First-principles data

crystal, system, method, remark, log10 of the uptake rate on oxidised Ru over that on SiO2 (150 °C)
"ruthenium native-oxide model, a disordered RuO₂ layer on Ru(0001) with an OH density of 3.8 per nm², against amorphous SiO₂ with an OH density of 4.1 per nm²", "initial uptake of dicarbonyl(cyclopentadienyl)(ethyl)ruthenium with no inhibitor, p_precursor = 10 Pa", transition-state theory on r2SCAN+rVV10 (no better than guessing on published processes), "this method missed its lab check on sticking probabilities; first steps on ideal surfaces, not a film's selectivity; one patch of a glass that a learned potential made; the slab has a lower form; this approach missed its lab check on selectivity; uptake on SiO2 is rough", 5.1